Q: What does r2SCAN meta-GGA give for Rb₃VO₄ (P2₁)?
A: The total magnetic moment per atom is 0.0 μB/atom.

Task: estimate the r2SCAN+U result for RbVF₃ (P6₃/mmc).
Answer: density 4.15 g cm⁻³ and formation energy with respect to competing phases 34 meV per atom